Within ωB97X-D3(BJ), gaseous BMe(OiPr)⁺ (singlet, cation of: isopropoxo(methyl)boron) is found to have a r(B-C) (center to ligand) of 1.511 angstrom, a d(B–O) of 1.220 angstrom and a C–B–O angle of 179 degrees.